We ran RPBE on r²SCAN geometries on one impact of a neutral 25 eV Xe atom on F-Si(100)(2×1) with one Si-F bond on each dimer atom (incident along the normal, on a line that passes 1.31 Å from Si 2.5 Å below the top and 0.63 Å from Si 3.9 Å below the top, slab at 0 K, at the moment of the greatest force on the projectile) (remark: not checked against measurements; one trajectory, not a mean) and found that its potential energy (relative to the slab at rest and the projectile far away) is 10.92 eV.